Calculated properties

Q: What does r2SCAN meta-GGA give for BeLiAgGeS4 (No. 82)?
A: The enthalpy of formation is -0.79 eV atom⁻¹.